Computed values

[DFT (LDA)] Al2NP [#160], biaxially strained by +3% in the (0001) plane, cell otherwise fixed: lowest optical-branch frequency at the BZ center (negative for an imaginary mode) = 152.7 1/cm
[MACE-MPA-0 (machine-learned potential)] PrMn2Ge2C [#123]: lowest optical-branch frequency at the BZ center (negative for an imaginary mode) = 47.85 1/cm
[CHGNet 0.3.0 (machine-learned potential)] Ni2MnGe [Fm-3m], on the lattice of Ni2MnSn: lowest optical-branch frequency at the BZ center (negative for an imaginary mode) = -105.5 1/cm
[PET-OMAD-S (machine-learned potential)] GaAlAsSb [#156], -2% equibiaxial strain in (0001): lowest optical-branch frequency at the BZ center (negative for an imaginary mode) = 50.16 1/cm
[PET-MAD-S 1.6 (machine-learned potential)] BAlN2 [#156]: lowest optical-branch frequency at the BZ center (negative for an imaginary mode) = 171.4 1/cm
[DFT-PBEsol] K2TaSbO6 [#225]: lowest optical-branch frequency at the BZ center (negative for an imaginary mode) = 137.9 1/cm, direction-averaged optical dielectric constant = 4.590, n_avg (long-wavelength limit, mean over directions) = 2.142, birefringence (ne − no) = 0.000
[Tersoff (force field)] wurtzite zinc oxide [#186]: lowest optical-branch frequency at the BZ center (negative for an imaginary mode) = 115.7 1/cm
[PET-MAD-S 1.6 (machine-learned potential)] BaCdF4 [#123]: lowest optical-branch frequency at the BZ center (negative for an imaginary mode) = 88.42 1/cm
[PBE+D3(BJ)] BiSbSeTe2 [#11], +1.6% equibiaxial strain in (010): lowest optical-branch frequency at the BZ center (negative for an imaginary mode) = 37.88 1/cm
[DFT-r2SCAN] Na3BiSe4 [#217]: lowest optical-branch frequency at the BZ center (negative for an imaginary mode) = 50.33 1/cm
[r²SCAN+rVV10] scandium chloride [#148], +1.5% equibiaxial strain in (0001): lowest optical-branch frequency at the BZ center (negative for an imaginary mode) = 82.94 1/cm
[r²SCAN+rVV10] InGa3TeSe3 [#156], -0.75% equibiaxial strain in (0001): lowest optical-branch frequency at the BZ center (negative for an imaginary mode) = 17.59 1/cm
[DFT-PBE] alpha-Zr [P63/mmc]: lowest optical-branch frequency at the BZ center (negative for an imaginary mode) = 76.23 1/cm
[GFN1-xTB (tight binding)] NbWMo2S8 [Pmm2]: lowest optical-branch frequency at the BZ center (negative for an imaginary mode) = 19.20 1/cm
[SevenNet-0 (machine-learned potential)] Zn3Ag5 [Pm]: lowest optical-branch frequency at the BZ center (negative for an imaginary mode) = 41.75 1/cm
[DFT-r2SCAN] half-Heusler hafnium nickel tin: lowest optical-branch frequency at the BZ center (negative for an imaginary mode) = 172.2 1/cm
[SevenNet-l3i5 (machine-learned potential)] NaHTa2O6 [#146]: lowest optical-branch frequency at the BZ center (negative for an imaginary mode) = -1415 1/cm
[DFT-r2SCAN] Sn2GeMgO4, sheet: lowest optical-branch frequency at the BZ center (negative for an imaginary mode) = -115.0 1/cm
[GFN1-xTB (tight binding)] Ir11Ni [#187], pressurized to 6 GPa: lowest optical-branch frequency at the BZ center (negative for an imaginary mode) = 11.12 1/cm
[DFT-PBEsol] In2GaSb2P [Imm2]: lowest optical-branch frequency at the BZ center (negative for an imaginary mode) = 32.70 1/cm
[DFT-PBEsol] ZrO2 [P42/nmc], +2.4% uniaxial strain along [001]: lowest optical-branch frequency at the BZ center (negative for an imaginary mode) = 97.15 1/cm
[SCC-DFTB (tight binding)] 2H-silicon, +3.6% equibiaxial strain in (0001): lowest optical-branch frequency at the BZ center (negative for an imaginary mode) = 127.2 1/cm
[CHGNet 0.3.0 (machine-learned potential)] MgZn2O3 [#156], -2% equibiaxial strain in (0001): lowest optical-branch frequency at the BZ center (negative for an imaginary mode) = 46.98 1/cm
[MACE-MPA-0 (machine-learned potential)] H2CdSiO4 [#6]: lowest optical-branch frequency at the BZ center (negative for an imaginary mode) = 139.8 1/cm
[DFT-PBE] ZnMg2N2 [#164]: lowest optical-branch frequency at the BZ center (negative for an imaginary mode) = 76.99 1/cm
[SevenNet-0 (machine-learned potential)] AgTlI2 [#140]: lowest optical-branch frequency at the BZ center (negative for an imaginary mode) = 10.55 1/cm
[MACE-MPA-0 (machine-learned potential)] Ni3Ag3Sn2 [Pm]: lowest optical-branch frequency at the BZ center (negative for an imaginary mode) = 52.07 1/cm
[PET-OMat-S (machine-learned potential)] Cu2Co3Ni3 [#166]: lowest optical-branch frequency at the BZ center (negative for an imaginary mode) = 94.28 1/cm
[revPBE+D3(BJ)] SrMgSeTe [#160]: lowest optical-branch frequency at the BZ center (negative for an imaginary mode) = 95.49 1/cm
[PET-OMat-S (machine-learned potential)] ScGaN2 [R-3m]: lowest optical-branch frequency at the BZ center (negative for an imaginary mode) = 119.2 1/cm
[DFT-PBE] SnHfSi2O8 [#65], lattice parameters set to SnGeSi2O8 values: lowest optical-branch frequency at the BZ center (negative for an imaginary mode) = 53.43 1/cm
[SevenNet-l3i5 (machine-learned potential)] LiBTe2 [#156]: lowest optical-branch frequency at the BZ center (negative for an imaginary mode) = 52.41 1/cm